Simulation summary

We ran r2SCAN on Pb₄CdTe₅ (C2/m, monoclinic) and found that its electron effective mass is 0.15 electron masses.
When Cs2NaScCl6 double perovskite (Fm-3m) (-2% biaxial strain in the (001) plane) is calculated with mBEEF (remark: doubtful: the result may have an error that comes from the set-up or the analysis), the electron effective mass is 3.74 electron masses.
When Cd₅S₄Se (R3m, rhombohedral) is calculated with PBEsol, the electron effective mass is 0.09 electron masses.
We ran PBEsol on Ba₃Sn₂GeF₁₈ (R32, rhombohedral) and found that its electron effective mass is 0.81 electron masses.